- ordered Ge$_{0.25}$Si$_{0.75}$ (P$\bar{4}$m2), (100) surface, GeSi termination above 2 Si: r²SCAN work function 5.1 eV
- W$_{0.381}$Zr$_{0.619}$S$_2$ (P$\bar{3}$m1), randomly substituted solid solution: r²SCAN+rVV10 formation energy -1.3 eV/atom
- Sn$_7$Ti$_3$O$_{20}$ (Cmmm), antisite titanium on the tin sublattice, 2c site (0.5, 0, 0.5), most favorable growth conditions for this defect: r²SCAN with HSE06 band edges formation energy with Fermi level at valence band top (charge 0) 0.03 eV
- SiSeS (C2/m), (001) surface, Se termination above S: r²SCAN+rVV10 calculated gap at face 2.49 eV